crystal; case; method; remark; result
hydroxylated monoclinic HfO2(-111), with 2.3 terminal OH and 2.3 bridging OH per nm², after adsorbing 6.1 HF per nm²; reaction HF(g) → HF(surface, split or whole), 1.31 nm² cell; rev-vdW-DF2//r2SCAN+rVV10; "not checked against measurements; a rebuilt layer, which a real surface needn't reach"; "average ΔE of reaction over the coverage range from zero to the present coverage -1.47 eV; average reaction energy from 4.6 per nm² to this coverage -1.01 eV"
aluminum (110) surface, bare before adsorption, with 2.2 × 10¹⁴ Cl atoms/cm² adsorbed; reaction Cl(g) → Cl(surface), 0.90 nm² cell; r2SCAN+rVV10; this method missed its lab check; average ΔE of reaction over the coverage range from zero to the present coverage -3.86 eV
partially F-substituted Si(111):H (one H per top Si atom, 7.8 H nm⁻² exchanged for F); reaction H(surface) + 1/2 F2(g) → F(surface) + 1/2 H2(g), 1.15 nm² cell; rev-vdW-DF2//r2SCAN+rVV10; r2SCAN+rVV10 missed its lab check on metals; average ΔE of reaction over the coverage range from zero to the present coverage -3.64 eV